Calculated properties

With r²SCAN, we obtain for V4SiTe4Se4 (F-43m) (remark: not an altermagnet) a current spin polarization along the optimal direction of 0.00 %, a largest altermagnetic band splitting of 0.00 eV and an avg. altermagnetic splitting ΔE_avg of 0.000 eV.
With r2SCAN+U, we obtain for Bi5V2O12 (C2) (remark: not an altermagnet) a current spin polarization along the optimal direction of 0.00 %, a largest altermagnetic band splitting of 0.00 eV and an avg. altermagnetic splitting ΔE_avg of 0.000 eV.